amorphous In-Ga oxide (In:Ga = 3:1), O atom (bonded to 3 In; 3.42 Å from the defect) at an O vacancy (charge 0; the missing O was bonded to 1 In and 2 Ga; nearest metals Ga at 1.6 Å, Ga at 1.9 Å, In at 2.0 Å, Ga at 3.2 Å and In at 3.2 Å) by r²SCAN (remark: such values missed their lab check; a learned potential made the glass) -> ¹⁷O NMR quadrupolar coupling parameter C_Q 5.35 MHz, electric-field-gradient (EFG) asymmetry η 0.33
interstitial molecular H2 in amorphous In-Ga-Zn-O with In:Ga:Zn of 5:1:6, mean over near-void sites by HSE06 (relaxed in HSE06) + transition-state theory with r2SCAN prefactors (remark: a learned potential made the glass; not checked against measurements) -> log10 rate constant (s⁻¹) for the lowest-barrier conversion of H2 into one metal-bound H and a hydroxyl, q = 0, T = 100 °C 7.4, log10 rate constant (s⁻¹) for the lowest-barrier conversion of H2 into one metal-bound H and a hydroxyl, q = 0, T = 250 °C 8.8, log10 rate constant (s⁻¹) for the lowest-barrier conversion of H2 into one metal-bound H and a hydroxyl, q = 0, T = 400 °C 9.5
amorphous SiO2 with 4.1 OH/nm², reaction C2H2N3* + H2O → triazole + OH* at a full inhibitor layer of 1,2,4-triazole (bound by triazole + OH* → C2H2N3* + H2O; 3.4 per nm²), supercell area 1.45 nm², p_gas = 10 Pa by transition-state theory on r2SCAN+rVV10 (remark: this method missed its lab check on layers' densities and losses; one patch of a glass that a learned potential made; the slab has a lower form) -> log10(k_des/s⁻¹) of the gaseous product at 250 °C 11.5, log10 of the fraction of impinging molecules that react at 250 °C -0.5
SiO2-covered Si3N4, Si atom (bonded to 1 H at 1.47 Å and 3 N at 1.71 to 1.76 Å; 2.0 Å into the amorphous Si3N4 from the interface) in a stack by HSE06 (remark: one small model of the interface) -> IAO-derived net atomic charge q(Si) in the ground state 1.28 e
gaseous Si(CF3)3⁻, singlet, anion of: tris(trifluoromethyl)silicon by ωB97X-D3(BJ) -> ZPVE 1.144 eV
transition state for gas-phase ligand exchange between Al(C2H5)3 and AlH3 to give AlH(C2H5)2 and AlH2(C2H5), spin multiplicity 1, reaction step 2/2 by ωB97X-D3(BJ) -> r_Al–C (bond cleaved in the reaction) 2.90 angstrom, MBO of the Al–C bond that breaks in the reaction 0.14, r_Al–H (bond cleaved in the reaction) 1.79 angstrom, MBO of the Al–H bond that breaks in the reaction 0.37, Al–H distance (bond formed in the reaction) 1.68 angstrom, Mayer bond order of the Al–H bond formed in the reaction 0.57
ScPdZn [Cmcm], r2SCAN structure, axes a < c < b by r2SCAN + SOC + Boltzmann transport with a constant mean free path (remark: not checked against measurements) -> three-axis average of the transverse orbital MR at a field-mean free path product of 100 T nm 2.6 %, three-axis average of the transverse orbital MR at a field-mean free path product of 1000 T nm 48 %, orbital LMR at B × MFP = 100 T nm (mean of three axes) 0.89 %, orbital LMR at B × MFP = 1000 T nm (mean of three axes) 17 %
clean Ru(0001), reaction Mo(NtBu)2(NMe2)2 → C12H29MoN4* + H* (by C-H scission; Mo(NtBu)2(NMe2)2 = bis(tert-butylimido)bis(dimethylamido)molybdenum), 1.57 nm² surface unit cell by rev-vdW-DF2//r2SCAN+rVV10 (remark: r2SCAN+rVV10 missed its lab check on barriers) -> activation barrier relative to the adsorbed state 0.40 eV, apparent activation energy relative to the separated reactants -2.98 eV
amorphous InGaZnO_x (In/Ga/Zn molar ratio 2/1/2), O atom (bonded to 2 In and 1 Zn; 1.58 Å from the defect) at interstitial H (charge +1; as a hydroxyl; nearest metals In at 2.5 Å, In at 2.7 Å, In at 2.8 Å, Zn at 2.8 Å and In at 2.9 Å) by r²SCAN (remark: such values missed their lab check; a learned potential made the glass; includes a lasting rearrangement of the glass; the sign means little, as η is near 1) -> ¹⁷O NMR quadrupolar coupling parameter C_Q 4.61 MHz, electric-field-gradient (EFG) asymmetry η 0.95
amorphous TiO2 with 4.1 OH/nm², reaction O-H* + HfCpCl3 → O-Hf(C5H5)Cl2* + HCl (HfCpCl3 = trichloro(cyclopentadienyl)hafnium), supercell area 1.46 nm², p_gas = 10 Pa by transition-state theory on rev-vdW-DF2//r2SCAN+rVV10 (remark: this method missed its lab check on sticking probabilities; one patch of a glass that a learned potential made; with estimated vibrations) -> common logarithm of the net per-site reaction rate in s⁻¹ at 150 °C, competition from other reactions ignored 4.1, common logarithm of the net per-site reaction rate in s⁻¹ at 250 °C, competition from other reactions ignored 4.1, common logarithm of the net per-site reaction rate in s⁻¹ at 350 °C, competition from other reactions ignored 4.0, common logarithm of the net per-site reaction rate in s⁻¹ at 450 °C, competition from other reactions ignored 3.7
amorphous Al2O3 layer contacted on both sides by Ru(0001), O atom (bonded to 1 Al at 1.75 Å and 3 Ru at 2.07 to 2.23 Å; 1.5 Å outside the electrode's outer plane) in a stack by LAK ΔSCF on r2SCAN geometries (remark: atoms' shifts narrowly missed their lab check; one small model of the interface; the stack has a lower, rebuilt form; the oxide's binding energies are probably too high) -> BE(O 1s) from the Fermi level after calibration against a single measured line 530.38 eV
NH2/H-terminated Si(100)-(2×1) (one of each per dimer, all NH2 on the same side of the dimer row), reaction N-H* + SiMe3(NMe2) → N-SiMe3* + HNMe2 (SiMe3(NMe2) = (dimethylamino)trimethylsilane), supercell area 1.18 nm², p_gas = 10 Pa by transition-state theory on ωB97M-V//r2SCAN+rVV10 (remark: not checked against measurements) -> −kB d ln k_des/d(1/T) of the gaseous product at 250 °C 0.33 eV, log10(k_des/s⁻¹) of the gaseous product at 250 °C 12.4
thermal ALD of NiSi2 on Si-terminated NiSi2(111) from NiCp(NO), then SiH3CH3, doses: 10 Pa for 2 s then 100 Pa for 10 s, with 5 s purges by a mean-field microkinetic model on RPBE//rev-vdW-DF2 (worse than guessing on published processes) (remark: this model missed its lab check; growth from the precursor alone may be false; the model has no sink for the precursor's carbon, so any that stays limits growth; saturation is unsure, as dense layers rebuild the surface; no growth of NiSi2, with solid Si3N4 favoured; that may be false, as this functional puts deposition too far uphill) -> net Ni deposition per ALD cycle at 200 °C 0.00 atoms/nm², net Si deposition per ALD cycle at 200 °C 0.00 atoms/nm², net Ni deposition per ALD cycle at 300 °C 0.00 atoms/nm², net Si deposition per ALD cycle at 300 °C 0.00 atoms/nm²
reaction Ti(N(CH3)2)2Cl2* → Ti(N(CH3)2)2Cl* + Cl* on N/Ti-terminated TiN(100) by harmonic transition-state theory on RPBE//rev-vdW-DF2 -> base-10 logarithm of the forward reaction rate constant in s⁻¹ at 200 °C 2.8, base-10 logarithm of the forward reaction rate constant in s⁻¹ at 300 °C 4.7, base-10 logarithm of the forward reaction rate constant in s⁻¹ at 400 °C 6.0, log10(k_rev/s⁻¹) at 300 °C, per site at unit coverages 7.7, common logarithm of the reaction probability per molecule striking the surface from the gas at 300 °C -12.7
zinc-blende BP [F-43m], W on B's site, charge +1, 2 unpaired electrons, no free-carrier scattering by PBEsol (partly with r2SCAN force constants) + T-matrix and Boltzmann transport (remark: the same calculation in r2SCAN missed its lab check on dopants that give free carriers; leaves out scattering by the defect's spin or reorientation; rough, as it's largely extrapolated to long waves; from a small supercell, whose images affect the defect strongly) -> κL at 300 K with 1 × 10²¹ defects/cm³ 25.7 W m⁻¹ K⁻¹
clean Mo(110), reaction Ru(C6H6)(chd) → C12H13Ru* + H* (by C-H scission; Ru(C6H6)(chd) = (benzene)(1,3-cyclohexadiene)ruthenium), 1.12 nm² surface unit cell by optB88-vdW//r2SCAN+rVV10 (remark: r2SCAN+rVV10 missed its lab check on barriers; crowded by its periodic images; the adsorbed molecule has a nearly broken bond) -> activation barrier relative to the adsorbed state 1.67 eV
Si–Si bond rupture in aqueous medium with HF as the etching species (silicon represented by the cluster SiH2(OH)–SiH3), 3 additional explicit water molecules, 1 M etchant, associative mechanism by DLPNO-CCSD(T)/CBS//B3LYP-D4 plus ωB97M-V/SMD solvation (remark: this method missed its lab check; the change with temperature is unreliable) -> base-10 logarithm of the per-bond Eyring rate in s⁻¹ at 80 °C and an etchant concentration of 1 mol L⁻¹ -2.5
clean Co(0001), surface Co atom (bonded to 9 Co, and to Cl of the adsorbate; level with the adsorbate-free surface's top heavy atom; one of 6 alike) beside reacted Si(nPr)Cl3 (split into C3H7ClSi (on Co) and 2 × Cl (on Co)), at a coverage of 1.19/nm² by RPBE ΔSCF on r2SCAN+rVV10 geometries (remark: its lab check passed, but had no case like this; other products may be lower; about the mean of a spin-split line) -> XPS chemical shift of Co 2p3/2 from the substrate component -0.22 eV
beta-Ga2O3, magnesium dopant on a gallium site next to a carbon dopant on an oxygen site, most stable geometry for each charge state by HSE06 (remark: the supercell may bias an open shell's anisotropy; not checked against measurements) -> minimum principal component of the elastic dipole tensor for q = 0 (positive = expansive) -0.4 eV, P2 (q = 0), elastic dipole tensor eigenvalue with P1 ≤ P2 ≤ P3 (positive for expansion) 10.4 eV, maximum eigenvalue of the elastic dipole tensor Pij for q = 0 (positive = expansive) 13.4 eV
amorphous InGaZnO4 (a-InGaZnO4), Zn atom (bonded to 4 O; 2.50 Å from the defect) at interstitial H (charge +1; as a hydroxyl; nearest metals In at 2.5 Å, Ga at 2.5 Å, Zn at 2.5 Å, In at 2.5 Å and In at 3.0 Å) by HSE06 on r2SCAN geometries (remark: such values missed their lab check; a learned potential made the glass; the sign means little, as η is near 1) -> ⁶⁷Zn quadrupolar coupling constant C_Q -24.6 MHz
SiI2(ads) → SiI(ads) + I(ads) on the Cu(111) surface by harmonic transition-state theory on r2SCAN+rVV10//rev-vdW-DF2 (remark: the same calculation in rev-vdW-DF2 missed its lab check on barriers; no saddle was found on the path) -> base-10 logarithm of the forward reaction rate constant in s⁻¹ at 200 °C 13.0, base-10 logarithm of the forward reaction rate constant in s⁻¹ at 300 °C 13.1, base-10 logarithm of the forward reaction rate constant in s⁻¹ at 400 °C 13.1, log10(k_rev/s⁻¹) at 300 °C, per site at unit coverages 7.6, common logarithm of the reaction probability per molecule striking the surface from the gas at 300 °C 0.0
gas-phase dissociative ionization e⁻ + toluene → CH2Ph⁺ + H + 2 e⁻ by PBE0-D3(BJ)//ωB97X-D3(BJ) -> 0 K thermochemical limit for the reaction 10.94 eV
gas-phase electron-impact dissociative ionization VOBr3 + e⁻ → Br⁺ + VOBr2 + 2e⁻ by CCSD(T)//ωB97X-D3(BJ) (remark: not checked against measurements; some of this molecule's thresholds have a large triples correction) -> 0 K thermochemical limit for the reaction 14.55 eV
an isolated pair of neutral Ne and Pb atoms, lowest electronic state found, spin-unrestricted by scalar-relativistic r2SCAN -> net unpaired electron count at an internuclear distance of 0.25 Å 2, net unpaired electron count at an internuclear distance of 0.3 Å 0.00, net unpaired electron count at an internuclear distance of 0.35 Å 2, net unpaired electron count at an internuclear distance of 0.4 Å 2, net unpaired electron count at an internuclear distance of 0.45 Å 2, net unpaired electron count at an internuclear distance of 0.5 Å 2